First-principles data

Si: silicon with 2 Si and 1 Sn added, structure 14bd44 by DFT (r2SCAN) -> energy change from the start -2.12 eV